Computed values

BaLa$_2$Ir [R$\bar{3}$m], (0001) in-plane biaxial strain of -0.5% | DFT-HSE06 | calculated band gap 0.00 eV
cubic Laves phase Au$_2$Pb, biaxially strained by -1.5% in the (001) plane, cell otherwise fixed | DFT-r2SCAN | calculated band gap 0.00 eV; vs experiment: unstrained Au2Pb (Fd-3m): band gap = 0 eV (a metal, no gap)